Computed values

| compound | symmetry | case | theory | remark | result |
|---|---|---|---|---|---|
| clean Si₀.₅Ge₀.₅(001)-(2×1) with ain-plane = a_Si (ε = −2.0%) | - | reaction AsH3(g) → AsH2* + H* (dissociative adsorption; AsH2 goes to the Si atom and H to the Ge atom) at the two atoms of one dimer (bare Si and bare Ge), 2.36 nm² slab cell | r2SCAN+rVV10 | one random arrangement of the alloy | ZPE correction to the activation barrier, relative to the adsorbed state -0.09 eV; ΔZPE of the transition state relative to the separated reactants -0.02 eV; zero-point correction to E_ads before reaction 0.08 eV; zero-point energy correction to the reaction energy from the separated reactants to the product 0.05 eV |
| the aqueous cleavage of the Ge-Si bond of GeH2(SiH3)-SiH3 (a cluster model of SiGe) by water | - | 2 further explicit waters, in pure water, direct path with no adduct | DLPNO-CCSD(T)/CBS//B3LYP-D4 plus ωB97M-V/SMD solvation | this method missed its lab check; ωB97M-V's barriers for Ge and SiGe are far above those from measured etch rates | effective activation Gibbs energy at 25 °C (maximum rise above the lowest preceding minimum, reactants included) 227.9 kJ/mol; log10 of the Eyring rate constant per bond (s⁻¹) in pure water at 25 °C -27.1 |
| single C adatom on uncoated InP(110) | - | - | r2SCAN+rVV10 | the adatom is only metastable, as it can enter the surface; a lower site may have been missed; the adatom is metastable, as it's lower once it enters or rearranges the surface | shortest distance to an P atom at the most stable adsorption site 1.69 Å; height above the topmost atom of the clean surface at the most stable adsorption site 0.12 Å; Bader charge q in the most favorable site -1.53 e; adatom spin moment magnitude (Hirshfeld) at the preferred adsorption site 0.00 μ_B |
| single titanium atom adsorbed on a suspended TiS₃ monolayer | - | - | r2SCAN+rVV10 with spin–orbit coupling | depends on the cell's size; such values missed their lab check | double donor level (2+/+) above Ev -0.37 eV; double donor level (2+/+) below Ec 0.89 eV; position of the +2/+1 defect transition level relative to E_vac -5.96 eV |
| reaction Ta((CH3)3CN)(N(CH3)2)N* + H* → Ta((CH3)3CN)N* + HN(CH3)2* on N-terminated ε-TaN(10-11) | - | - | rev-vdW-DF2 | this method puts whole depositions too far uphill | energy change of the surface reaction, each species adsorbed on its own 0.96 eV |
| AlP | F-43m | in shear on (111) along [1-10], other stresses relaxed | DFT-PBEsol | - | Cauchy shear stress τ under 1.4% shear deformation 0.51 GPa; Cauchy shear stress τ under 3.5% shear deformation 1.28 GPa; Cauchy shear stress τ under 7% shear deformation 2.49 GPa; Cauchy shear stress τ under 10.5% shear deformation 3.59 GPa; Cauchy shear stress τ under 14% shear deformation 4.55 GPa; Cauchy shear stress τ under 17.5% shear deformation 5.34 GPa |
| cubic BN | - | O atom occupying a N lattice site complexed with a vacant B site (ON–VB), charge 0, spin 1, about C3v symmetry, nucleus: B with 4 N at 1.56 Å, 2.89 Å from the atom with the most spin, mean of 3 alike | PBEsol on HSE06 geometries | - | isotropic hyperfine parameter a for ¹¹B -0.98 MHz; axial part b of the boron-11 hyperfine tensor (where A∥ = a + 2b) 0.34 MHz; CQ(¹¹B) -0.04 MHz; spin-up minus spin-down electron count in the atom's Voronoi cell -0.001 electrons |
| CuAu-I ordered InGaAs₂ | No. 115 | Au in an interstitial position (Auᵢ), atomically ordered alloy, minimum-energy site along the migration pathway | DFT-HSE06 | a rival form or path lies close; not checked against measurements | relaxation volume for q = +1, EF at the VBM 32.0 Å³; relaxation volume for q = +1, EF at the CBM 48.6 Å³ |
| indium gallium oxide (amorphous, 3 In per 1 Ga) | - | O atom (bonded to 4 In; 2.42 Å from the defect) at an O vacancy (charge +2; the missing O was bonded to 4 In; nearest metals In at 2.2 Å, In at 2.4 Å, In at 2.7 Å, In at 2.7 Å and In at 3.3 Å) | DFT-r2SCAN | such values missed their lab check; a learned potential made the glass; includes a lasting rearrangement of the glass | electric quadrupole coupling constant C_Q of the O-17 nucleus -1.83 MHz; quadrupolar asymmetry parameter ηQ 0.86 |
| indium gallium oxide (amorphous, 1 In per 2 Ga) | - | In atom (bonded to 5 O at 2.06 to 2.21 Å), pristine, quenched model 3 | DFT-r2SCAN | such values missed their lab check, which had only other elements; a learned potential made the glass | ¹¹⁵In nuclear quadrupole coupling constant (C_Q) -118 MHz; quadrupolar asymmetry parameter ηQ 0.48 |
| dissociation of adsorbed CH₃CHCH₃ into adsorbed CH₃CHCH₂ and H on the Si/Ti-terminated Ti₅Si₃(0001) surface | - | - | r2SCAN+rVV10//rev-vdW-DF2 | not checked against measurements; run without spin, with rev-vdW-DF2's change with spin added; the program warned about an electronic state | energy change of the surface reaction, each species adsorbed on its own -0.83 eV |
| aminated (001) surface of monoclinic HfO₂ with 3.8 bridging NH₂ and 3.8 bridging OH groups per nm² | - | O atom (bonded to H and O, and to Hf of the surface) of intact adsorbed H2O2, at a coverage of 0.95/nm² | HSE06 ΔSCF on r2SCAN+rVV10 geometries | not checked against measurements; the surface is metastable, as it has a lower form; less sure, as electrons probably drifted into a level that the hole pulls down | ΔEB(O 1s) relative to gas-phase H₂O₂ (O bonded to H and O) -1.98 eV |
| molybdenum silicide (Mo₃Si) | No. 223 | F randomly substituted for Mo, 6.2 defects per 100 lattice sites, i.e. 8% of the Mo sublattice | LDA on PBEsol geometries | many defects may have changed form on relaxing | electronic density of states at the Fermi energy, N(EF) 0.52 states/(eV atom) |
| bilayer of HfSSe (S-Hf-Se from the bottom) midway between AbC AcB and AbC BaC stacking | - | stacking sequence read from the bottom up, capital letters denote anions | HSE06-D3(BJ) on r2SCAN+rVV10 geometries | not checked against measurements; sensitive to the layer spacing, which this method didn't relax | stacking energy with respect to AbC AcB 18.79 meV per unit cell |
| bare monoclinic-phase ZrO₂ (1̄11) substrate | - | surface O atom (bonded to 2 Zr, and to Si of the adsorbate; level with the adsorbate-free surface's top heavy atom) beside intact adsorbed Si2H6, at a coverage of 0.75/nm² | r2SCAN ΔSCF on r2SCAN+rVV10 geometries | its lab check passed, but had no case like this; at best metastable, as a reacted form is lower | O 1s BE (vs. E_vac of the adsorbate-free surface, one-point calibration to experiment) 535.12 eV; EB(O 1s) − EB(substrate O 1s) -0.03 eV; initial-state O 1s chemical shift referenced to the substrate signal -0.48 eV; O 1s XPS shift due to final-state effects, measured from the substrate's own peak 0.45 eV |
| near-interface Ge dangling bond with three Ge back-bonds at SiO₂/Ge(001) | - | 1.1 Å into the Ge from interface 2, total charge 0, reaction: Ge• + H2O → Ge-OH + H | r2SCAN+rVV10 | one path at one site in one model; the released atom ends up bonded, not free; not checked against measurements | reaction energy, ΔE 1.04 eV |
| amorphous SiOCN with 11 at.% H (Si₄₀O₄₀N₁₈C₁₀H₁₄ model) | - | reaction Si-C + HCl → Si-Cl + H-C of one molecule with one Si-C bond, one 2.03 Å Si–C bond chosen for a low transition state, attacked Si bonded to 1 O, 1 N and 2 C, leaving C bonded to 4 Si at 99°, 115° and 116° to the bond | r2SCAN+rVV10 | the glass is a bond-switching model; the highest of 2 saddles | calculated HOMO–LUMO gap of the transition-state cell at Γ 3.97 eV |
| Mo substituting for Al at the Σ5 (310)[001] symmetric tilt grain boundary in θ-CuAl₂ | - | Al-site substitution at the loosest site, GB area per solute 0.91 nm² | DFT-r2SCAN | not checked against measurements | solute binding energy relative to a substitutional site in bulk CuAl₂, negative if bound -0.39 eV |
| MgSiO₃ in non-crystalline form | - | reaction Mg-O + HCl → Mg-Cl + H-O of one molecule with one Mg-O bond, at a representative 2.35 Å Mg–O bond, with the attacked Mg coordinated by 6 O, and the leaving O by 1 Si and 3 Mg at 79°, 113° and 126° to that bond | PBE0-D3(BJ) on r2SCAN+rVV10 geometries | a learned potential made the glass | calculated Γ-point band gap of the cell before the molecule is introduced 6.43 eV |
| reaction Ir(MeCp)(cod)* → Ir(cyclo[C(CH2)CHCHCHCH])(cod)* + H* on Ir(211) precovered with 7.7 O per nm² | - | 1.82 nm² cell, cod: 1,5-cyclooctadiene | rev-vdW-DF2 | this method missed its lab check on clean surfaces' barriers | transition-state level on the energy profile, with the gas-phase reactant as zero -1.29 eV |
| zirconium silicide (ZrSi₂) | No. 63 | vanadium atom occupying a Si lattice site, most stable of the symmetry-inequivalent sites | optB86b-vdW on r2SCAN geometries | not checked against measurements | solution energy of V relative to bulk V and bulk Si 1.24 eV |
| H loss from adsorbed (CH₃)₂NNH₂ to give CH₃N(CH₂)NH₂* and H* on Ru(0001) after preadsorption of 1.9 C5H5 per nm² | - | simulation cell of 1.59 nm² in the surface plane | harmonic transition-state theory on optB88-vdW//rev-vdW-DF2 | the same calculation in rev-vdW-DF2 missed its lab check on clean surfaces' barriers; any barrier to entering the layer is left out; may be too fast, as any rise to the separated fragments isn't counted | log10 of the reactive sticking coefficient at 300 °C, neglecting site blocking by the layer -0.3 |
| a-Hf₀.₅Zr₀.₅O₂/a-SiO₂ stack | - | O atom (bonded to 1 Si at 1.65 Å and 2 Hf at 2.09 to 2.58 Å; 3.5 Å from the defect's centre; 0.9 Å into the amorphous SiO2 from the interface) at interstitial H (charge +1; 2.0 Å into the amorphous SiO2 from the interface) in a stack | HSE06 ΔSCF | atoms' shifts narrowly missed their lab check; one small model of the interface; not converged with the cell's size | O 1s core-level shift (CLS) referenced to the same atom in the defect-free cell 0.35 eV |
| Ge(111) with a single hydrogen atom chemisorbed on each first-layer germanium atom | - | etch step Br2(g) → Br (on a further Ge) + Br (on a further Ge), with the surface's Ge-Ge and Ge-Ge parted, and Ge-H formed (the first reaction of Br2 near the Ge-Ge back bond of (*Ge)GeBr3), periodic slab with a lateral area of 1.25 nm² | r2SCAN+rVV10 | - | TS bond distance of the Br–Br bond cleaved in the reaction 2.70 Å; lower bound on the wavenumber of the unstable (imaginary) mode at the TS 318 cm⁻¹ |
| ruthenium silicide (RuSi) | No. 221 | under [221] uniaxial tensile stress | RPBE | not checked against measurements; in r2SCAN an instability sets in before the peak | ε_eng at peak tensile stress 25 % |
| hydroxylated wurtzite ZnO(0001), with 5.6 bridging OH per nm² | - | surface O atom (bonded to H and Zn, and to Zn of the adsorbate; donating an H bond to O; 0.6 Å above the adsorbate-free surface's top heavy atom) beside the adsorbed product of the step O-ZnEt* + H2O2 → O-Zn(OEt)* + H2O (earlier: ZnEt2 binds at O-H and loses Et as C2H6), coverage 0.92 per nm² | r2SCAN ΔSCF on r2SCAN+rVV10 geometries | its lab check passed, but had no case like this; the slab has an unscreened polarization field; the product may have lower forms | O 1s XPS shift due to final-state effects, measured from the substrate's own peak 1.12 eV |
| the aqueous cleavage of the Si-O bond of SiF3-OH by H3PO4 | - | 3 further explicit waters, etchant at 1 mol/L, associative path | ωB97M-V/C-PCM//B3LYP-D4 | this method missed its lab check | ΔGRC relative to isolated reactants (T = 25 °C) 15.0 kJ/mol; G(TS2) − G(separated reactants) for H transfer at 25 °C 30.4 kJ/mol; Gibbs free energy change from the separated reactants to the second intermediate, an adduct, at 25 °C 24.4 kJ/mol; product-complex free energy at 25 °C, referenced to the free reactants 39.5 kJ/mol |
| acetic acid adsorbed on AlN(0001), with OH on three in four of the top Al atoms and H2O on the rest | - | coverage 1.00 per nm², reacted: split into C2H3O2 (on Al) and H (on O), 1 O-H bond opened | rev-vdW-DF2//r2SCAN+rVV10 | not checked against measurements; the slab has an unscreened polarization field; the surface is metastable, as it has a lower form; other products may be lower | adsorption energy with surface reaction, referenced to the gas-phase molecule (exothermic negative) -0.96 eV |
| substitutionally Ta-doped MgZnO₂ (Pmc21, 6.25% of Mg sites, 1.3×10²¹ cm⁻³) | - | ordered alloy, periodic array of neutral dopants, at the undoped r2SCAN lattice, site symmetry 1, no spin-orbit coupling | DFT-r2SCAN | not checked against measurements; another form is close in energy, and other methods may prefer it | calculated mean energy of the in-gap impurity band above the valence band maximum 2.17 eV; calculated lowest energy of the dopant-induced band in the gap, referenced to the top of the valence band 1.87 eV; calculated highest energy of the in-gap dopant band relative to the VB edge 2.23 eV; proportion of in-gap impurity band states occupied by electrons 100 %; Ta character of the in-gap impurity band 29 %; in-gap IB weight on the NN atoms of Ta 16 % |
| (0001)-oriented α-Al₂O₃ with its surface hydroxylated to 15.3 bridging OH per nm² | - | C atom (bonded to 3 H and Al; C-Al 1.98 Å; one of 2 alike) of intact adsorbed Al2Me6, at a coverage of 0.73/nm² | HSE06 ΔSCF on r2SCAN+rVV10 geometries | its lab check passed, but had no case like this; partly dissociated, with a bond stretched by over 18% | C 1s BE (vs. E_vac of the adsorbate-free surface, one-point calibration to experiment) 287.66 eV |
| SiC | F-43m | interstitial C at the C core of the Lomer edge dislocation, Burgers vector 1/2⟨110⟩, line along ⟨110⟩, glide plane (001), core structure: 5/7 ring, one defect per 12.3 Å of line | DFT-r2SCAN | not checked against measurements; the crystal between the cell's cores is strongly sheared | charge transition level ε(+2/+1) at the dislocation core, relative to the bulk VBM 0.64 eV; charge transition level ε(+1/0) at the dislocation core, relative to the bulk VBM 0.83 eV; charge transition level ε(0/-1) at the dislocation core, relative to the bulk VBM 1.59 eV; bulk defect level (+2/+1) above Ev 0.69 eV; bulk defect level (+1/0) above Ev 1.31 eV |
| reaction Rh(MeCp)(chd)* → Rh(chd)* + (MeCp)* on Rh(100) | - | chd: 1,3-cyclohexadiene | optB88-vdW//rev-vdW-DF2 | this method puts whole depositions too far uphill; an adsorbed state has a lower form, perhaps behind a barrier | energy change of the surface reaction, each species adsorbed on its own -2.90 eV |